Computed values

As measured, Cd3As2 (tetragonal, I41/acd) has a formation enthalpy of -41.84 kJ/mol (298 K). When Cd₃As₂ in P-4m2, no. 115 (treated as non-magnetic) is calculated with r²SCAN, the formation energy is -0.12 eV per atom. We ran r²SCAN on the (31-2) surface of Li6BeO4 in C2/c and found that its surface energy is 0.49 J/m².